DFT results

Within PBE, La2ZnNbO6 (P4/mmm, #123) (remark: doubtful: it includes the strain energy of another functional's geometry) is found to have an enthalpy of formation of -2.66 eV per atom.